Calculated properties

compound	system	theory	remark	free energy of reaction (each gas at 1 bar, 25 °C) [eV]	free energy of reaction (each gas at 1 bar, 400 °C) [eV]	free energy of reaction (each gas at 1 bar, 900 °C) [eV]
vitreous ZnSnO₃	reaction Sn-O + H2 → Sn-H + H-O of one molecule with one Sn-O bond, single typical site, bond length 2 Å, target Sn coordination: 5 O, leaving O coordination: 2 Sn and 1 Zn, angles to the bond at O: 126°, 132°	r2SCAN+rVV10	this method missed its lab check on reaction energies; a learned potential made the glass; the search is unsure in glasses with a metal; reducing the cations instead may be far more favourable; the attacked bond doesn't fully break	1.51	2.01	2.69
vitreous Hf₂Si₂O₅N₂	reaction Hf-O + HCl → Hf-Cl + H-O of one molecule with one Hf-O bond, single typical site: bond length 2.33 Å, Hf under attack with 5 O and 3 N neighbors, departing O with 1 Si and 2 Hf neighbors at 92° and 100° to the bond	r2SCAN+rVV10	this method missed its lab check on reaction energies; a learned potential made the glass; other bonds change too; the search is unsure in glasses with a metal; the molecule falls apart with no barrier; includes a lasting rearrangement of the glass	0.81	1.40	2.16
amorphous SiO2 of ordinary density, built by bond switching	reaction Si-O + H2 → Si-H + H-O of one molecule with one Si-O bond, at one 1.61 Å bond picked as typical, with the attacked Si bonded to 4 O, and the leaving O to 2 Si at an angle of 146° to the bond	r2SCAN+rVV10	this method missed its lab check on reaction energies; the glass is a bond-switching model	2.12	2.59	3.21
vitreous Nb₂O₅	reaction Nb-O + CH3OH → Nb-OCH3 + H-O of one molecule with one Nb-O bond, a single 1.8 Å bond, picked for its low product energy, between the attacked Nb (bound to 5 O) and the leaving O (bound to 2 Nb, bond angle 142°)	r2SCAN+rVV10	this method missed its lab check on reaction energies; a learned potential made the glass; other bonds change too; the search is unsure in glasses with a metal; the attacked bond doesn't fully break	-0.19	0.54	1.46